{"formula": "BaMg4Ge2Si", "sg": "P4/mmm, no. 123", "xc": "SG4", "density of states within about 0.2 eV of the Fermi level [states/eV per atom]": 0.216}
{"formula": "B2NP", "sg": "P-4m2, no. 115", "xc": "PET-OMat-S (machine-learned potential)", "formation energy [eV per atom]": -0.32}
{"formula": "CdIn3Ga8", "sg": "P-4m2, no. 115", "xc": "PET-OMat-S (machine-learned potential)", "remark": "doubtful: the cell and its end members may not have kept one structure", "energy of mixing from InGa2 and CdGa2 in the Fd-3m structure [meV/atom]": -5.875}
{"formula": "yttrium orthoaluminate (YAlO3)", "sg": "R-3c, no. 167", "case": "biaxial ε∥ = +1.2%, (0001) plane", "xc": "PET-MAD-S 1.6 (machine-learned potential)", "energy relative to the unstrained cell [meV/atom]": 4.576, "mean in-plane stress, positive in tension [GPa]": 5.901}
{"formula": "Mg3GaN", "sg": "Pm-3m, no. 221", "xc": "HISS", "volume [Å³ per atom]": 15.5}
{"formula": "La4CuIn", "sg": "P4/mmm, no. 123", "xc": "rev-vdW-DF2", "remark": "doubtful", "density of states within about 0.2 eV of the Fermi level [states/eV per atom]": 1.349}
{"formula": "CuSbS", "sg": "Pmn21", "xc": "DFT (PBEsol)", "bulk modulus [GPa]": 86}
{"formula": "CsZn2BO3Cl2", "sg": "R32", "xc": "HSE06 hybrid DFT", "volume [Å³ per atom]": 23.4}